Simulation summary

Compound; Space group; System; Functional; Calculated VBM–CBM gap [eV]; experiment
tetragonal In; I4/mmm, no. 139; +0.8% [110] uniaxial strain; HSE; 0.00; unstrained In (I4/mmm): band gap = 0 eV (a metal, no gap)